Computed values

[GW (G0W0 from r2SCAN)] ZnAl4ON4 (space group R3m): computed energy gap = 4.96 eV
[HSE06] LiSiC2 (space group I-4m2): computed energy gap = 2.87 eV
[HSE06] LaNaO6SrZn3 (space group #19): computed energy gap = 3.96 eV
[r2SCAN+rVV10] Cu2Te3Ti (space group #21): computed energy gap = 0.48 eV